{"compound": "antipolar o-HfO₂ (Pbca) with 6.25% Y cation substitution compensated by 1.56% vacancies on the O sublattice", "system": "epitaxially strained to the (111) plane of the polar phase at -2% biaxial strain, in its own lowest-energy orientation, single Hf₃₀Y₂O₆₃ SQS", "method": "r2SCAN+rVV10", "effective coordination number around Y": 6.9, "average bond length of Y [angstrom]": 2.264, "effective coordination number around Hf": 6.7, "average bond length of Hf [angstrom]": 2.114, "effective coordination number around O": 3.4, "average bond length of O [angstrom]": 2.119}